Calculated properties

Task: estimate the HISS+SOC result for the (001) face of bismuth aluminum oxide BiAlO₃ in No. 54 (9.8 Å thin film).
Answer: calculated energy band gap 3.01 eV

Q: What does r2SCAN give for Ag₂AuNTe₄ in No. 113?
A: The ΔHf is 0.36 eV per atom.

Task: estimate the PBEsol result for intermetallic Cu₄PtAg₄ in No. 139.
Answer: density of states N(E) averaged over approximately EF ± 0.4 eV 0.285 states/eV per atom

Task: estimate the WC result for intermetallic Ba₂Au₃AgGa₄ in No. 21.
Answer: density of states N(E) averaged over approximately EF ± 0.4 eV 0.526 states/eV per atom

Q: What does r2SCAN give for Mg incorporated on the Li sublattice (Mg_Li) in cesium lithium mercury selenide CsLiHgSe₂ in No. 119 (1 out of 5)?
A: The lattice parameter a is 4.481 Å, the c-axis length is 14.85 Å, the doped-site bond distance d_avg, averaged over the 4 nearest neighbours is 2.624 Å and the relative change in mean atomic volume is 3.430 %.

Q: What does LDA give for a neutral I-on-Pb antisite defect (I_Pb) in barium lead iodide BaPb₂I₆ in No. 166 (36-atom supercell)?
A: The total spin magnetic moment of the cell is 1 μ_B and the maximum local spin moment is 0.202 μ_B.

Q: What does r2SCAN+D3(BJ) give for a sheet of Hf3PtS4Te4 in P2/m (2 layers)?
A: The work function φ is 4.99 eV.

Q: What does HSE06 give for the Ag₂SO₃ (001) surface in No. 14 (9.4 Å thin film)?
A: The ionisation energy is 6.68 eV.

Task: estimate the PBEsol result for the (100) face of barium manganese iron phosphide BaMnFeP₂ in No. 119 (5.7 Å thin film).
Answer: work function φ 3.05 eV

Q: What does r2SCAN+rVV10 give for In incorporated on the Pt sublattice (In_Pt) (next to 6 Se) in a sheet of Pt₂SSe₃ (1 out of 12) (remark: doubtful: it includes the strain energy of another functional's geometry)?
A: The substitution energy is 0.40 eV.

Q: What does PBEsol give for Ag incorporated on the Mg sublattice (Ag_Mg) in magnesium lead sulfide MgPb₃S₄ in No. 12 (1 out of 6)?
A: The calculated ε(lowest unoccupied) − ε(highest occupied) is 0.000 eV.

Task: estimate the AM05 result for As incorporated on the Sn sublattice (As_Sn) (6-fold site) in intermetallic Ni₃Sn₂ in No. 12 (1 out of 12) (remark: doubtful: it includes the strain energy of another functional's geometry).
Answer: substitution energy 0.22 eV

Q: What does r2SCAN give for CsMoTeO₆ in No. 149?
A: The volume per atom is 18.2 Å³/atom.

Q: What does PBEsol give for a neutral vacant Ag site (Va_Ag) in intermetallic BaPd₂Ag₄ in No. 139 (28-atom supercell)?
A: The density of states N(E) averaged over approximately EF ± 0.4 eV is 0.350 states/eV per atom.

Q: What does HSE06 give for the chromium manganese silicide CrMn₂Si in No. 123?
A: The density of states N(E) averaged over approximately EF ± 0.2 eV is 0.202 states/eV per atom and the ⟨vF⟩ is 4.965 10⁵ m/s.

Q: What does r2SCAN give for the yttrium rhenium nickel silicide Y₂Re₃NiSi₄ in No. 115?
A: The calculated energy band gap is 0.00 eV.

Task: estimate the BEEF-vdW result for HfZrTiNi4As2P2 in Pm.
Answer: calculated energy band gap 0.00 eV

Q: What does r2SCAN give for the Ti₄CO (110) surface in No. 109 (7.4 Å thin film)?
A: The density of states N(E) averaged over approximately EF ± 0.2 eV is 1.116 states/eV per atom.

Task: estimate the r2SCAN result for the Ta₄CS₅ (100) surface in No. 12 (21.9 Å thin film) (remark: doubtful).
Answer: work function φ 4.09 eV

Q: What does r2SCAN give for a neutral vacant O site (Va_O) (site 2 of 3) in barium rhodium oxide Ba₃Rh₂O₇ in No. 139 (24-atom supercell)?
A: The average outward movement of the atoms coordinating the defect site is -0.110 Å and the largest displacement of a host atom is 0.181 Å.

Q: What does r2SCAN give for the (010) face of zirconium antimonide ZrSb in No. 63 (15.6 Å thin film)?
A: The average nearest-neighbor distance is 2.903 Å, the slab thickness between the outermost nuclei is 14.06 Å and the closest atom–atom distance is 2.846 Å.

Q: What does SevenNet-l3i5 (machine-learned potential) give for Pb substituting for Sr (site 2 of 2) in Sr5Cu2O8 in I4/mmm (1 in 15)?
A: The substitution energy is 3.64 eV.

Task: estimate the r2SCAN result for Al incorporated on the Si sublattice (Al_Si) in CaPd₂GeSi in No. 107 (1 out of 5).
Answer: density of states N(E) averaged over approximately EF ± 0.4 eV 0.490 states/eV per atom

Task: estimate the PBEsol result for Sn₅SSe₄ in No. 139 (remark: without LO-TO splitting).
Answer: highest optical phonon frequency at Γ 173 cm^-1